Calculated properties

Formula, Case, Functional, E_form [eV per atom]
BiSbSe2Te, 2D sheet, rVV10, -0.2